gallium(III) phosphide, Li_Ga defect by DD-RSH-CAM -> Li–P nearest-neighbour bond length for charge -1 2.31 Å, off-center displacement of Li (charge state -1) 0.09 Å, Li–P nearest-neighbour bond length for charge -2 2.30 Å, off-center displacement of Li (charge state -2) 0.09 Å